Calculated properties

crystal; space group; functional; result
Ge2AsTe2; R-3m; r2SCAN+rVV10; net magnetic moment μ 0.0 μB/atom
Na5InS4; C2; r2SCAN meta-GGA; net magnetic moment μ 0.0 μB/atom
CaMnAsF; P4/nmm; r2SCAN meta-GGA; "density ρ 4.50 g/cc; energy relative to competing phases -11 meV/atom; cohesive energy 4.44 eV/atom"
GaAl3O6; Pmn21; r2SCAN meta-GGA; heat of formation -3.0 eV/atom